According to DD-PBE0 on HSE06 geometries, vanadium (V, which isn't a vacancy) on Si's site next to a vacancy of C in 4H-SiC in P63mc (4H polytype, charge +2, spin 1/2, on the hexagonal site of C and the quasi-cubic site of Si, about Cs symmetry, nucleus: Si with 4 C at 1.88 to 1.90 Å, 3.23 Å from the atom with the most spin, mean of 2 alike) has a net spin on the atom (in its Voronoi cell) of 0.005 electrons.

At the DD-PBE0 on HSE06 geometries level, a tin atom occupying a hafnium lattice site neighboring a tin atom occupying a hafnium lattice site (SnHf–SnHf) in monoclinic hafnium oxide in P21/c (charge -1, spin 1/2, about C1 symmetry, nucleus: Sn with 6 O at 2.03 to 2.21 Å, part of the defect, 4.0 Å from the atom with the most spin) (remark: this charge is never the stable one) shows a net spin on the atom (in its Voronoi cell) of 0.012 electrons.